Calculated properties

At the PET-OMat-S (machine-learned potential) level, YV2CoH6 [Amm2] (remark: without LO-TO splitting) shows a maximum zone-center phonon frequency (no LO-TO splitting) of 1987 cm-1. According to GGA-PBE, rhombohedral HfSiO$_4$ [R$\bar{3}$m] ((0001) plane strained biaxially by +1.5%, remaining dimensions unchanged) (remark: doubtful) has a m$_h$* (harmonic average over directions) of 1.924 m0. At the GGA-PBE level, rhombohedral Dy$_4$Ni$_9$Si$_4$P [R$\bar{3}$m] shows a volume per atom of 14 Å^3/atom. At the r²SCAN level, tetragonal CaBi$_2$Pb [P4/mmm] (uniaxial [100] strain of +1%) shows a c lattice constant of 4.624 angstrom, a volumetric mass density of 8.979 g/cm3, a mean distance to the closest neighbouring atom of 3.448 angstrom, a shortest Bi–X distance (X in the first shell) of 3.448 angstrom, a longest Bi–neighbour distance in the first coordination sphere of 3.648 angstrom and a mean transverse strain ε$_{trans}$ of -0.399 %. According to MACE-MPA-0 (machine-learned potential), monoclinic TiGe$_3$O$_8$ [C2/m] has a formation energy from the elements of -2.1 eV per atom. According to r²SCAN, KLaSn2O6 [P4/mmm] (+2% biaxial strain in the (001) plane) has a volume per atom of 14 Å^3/atom. At the MACE-MPA-0 (machine-learned potential) level, trigonal MgCd$_2$ZnO$_4$ [P3m1] shows a volume per atom of 15 Å^3/atom. At the DFT-LDA level, monoclinic CrGa$_4$ [C2/m] ((001) plane strained biaxially by +2%, remaining dimensions unchanged) shows a magnetic moment of 0.0 μ_B/atom. According to GGA-PBEsol, monoclinic Ge$_5$SSe$_2$Te$_2$ [Cm] has a lattice constant a of 7.139 angstrom, a b-axis length of 3.999 angstrom, a c lattice constant of 16.33 angstrom, a volumetric mass density of 5.805 g/cm3, a mean distance to the closest neighbouring atom of 2.659 angstrom and an angle between the a and c axes of the conventional cell of 97.32 deg. At the GGA-PBEsol level, trigonal ZrSiCSn [P3m1] shows a volume per atom of 19 Å^3/atom. At the PET-OMAD-S (machine-learned potential) level, α-AuTi$_3$ [Pm$\bar{3}$m] shows an incompressibility of 130 GPa. At the WC level, HfZrO4 [I41/a] (+1.2% uniaxial strain along [001]) shows a calculated bandgap of 4.2 eV.